Simulation summary

near-interface oxygen vacancy in a-SiO2/a-InGaZnO4, structural model 2, 3.4 Å into the amorphous InGaZnO4 from interface 2
functional: HSE06 hybrid DFT
remark: one site in one model; the glass itself may hold the carrier; includes a wider rearrangement of the stack; a lower structure may be missing; this method missed its lab check
+2/0 CTL referenced to the VBM of amorphous InGaZnO4: 2.25 eV